Cs2Ac2IrO7 (R-3c) was studied in r2SCAN, where its average Cs Bader charge equals 0.83 e, its average Ac Bader charge equals 2.28 e, its average Ir Bader charge equals 2.21 e and its average O Bader charge equals -1.20 e. CmBN<sub>2</sub> (R-3c) was studied in r2SCAN, where its Bader partial charge averaged over Cm sites equals 1.92 e, its average B Bader charge equals 2.24 e and its average N Bader charge equals -2.08 e. Within r2SCAN, Sc<sub>3</sub>HfP<sub>4</sub> (Cmmm) is found to have an average Sc Bader charge of 1.69 e, an average Hf Bader charge of 1.91 e and an average P Bader charge of -1.74 e. CaZrP2 (R-3m) was studied in r2SCAN, where its average Ca Bader charge equals 1.42 e, its average Zr Bader charge equals 1.93 e and its average P Bader charge equals -1.67 e. Ti3NbN4 (Pm-3m) was studied in r2SCAN, where its average Ti Bader charge equals 1.79 e, its average Nb Bader charge equals 2.00 e and its average N Bader charge equals -1.85 e. Within r2SCAN, Ca3Au2Sn3 (Cmcm) is found to have an average Ca Bader charge of 1.40 e, an average Au Bader charge of -1.32 e and an average Sn Bader charge of -0.52 e. Within r2SCAN, Ba<sub>2</sub>Mg<sub>6</sub>In<sub>3</sub> (P-62m) is found to have an average Ba Bader charge of 1.21 e, an average Mg Bader charge of 0.88 e and an average In Bader charge of -2.56 e. YZrAs (P4/nmm) was studied in r2SCAN, where its average Y Bader charge equals 1.47 e, its average Zr Bader charge equals 0.59 e and its average As Bader charge equals -2.06 e. Within r2SCAN, CaY<sub>2</sub>AgAu<sub>2</sub>Al<sub>3</sub> (Amm2) is found to have an average Ca Bader charge of 1.37 e, an average Y Bader charge of 1.69 e, an average Ag Bader charge of -2.26 e, an average Au Bader charge of -2.20 e and an average Al Bader charge of 0.63 e. Within r2SCAN, SrIn(PO4)2 (C2/m) is found to have an average Sr Bader charge of 1.73 e, an average In Bader charge of 2.13 e, an average P Bader charge of 3.88 e and an average O Bader charge of -1.45 e. Within r2SCAN, Nb<sub>4</sub>C<sub>3</sub>N (P2/c) is found to have an average Nb Bader charge of 1.84 e, an average C Bader charge of -1.88 e and an average N Bader charge of -1.74 e. Within r2SCAN, Y<sub>3</sub>Ga<sub>2</sub> (P4/mbm) is found to have an average Y Bader charge of 1.27 e and an average Ga Bader charge of -1.90 e.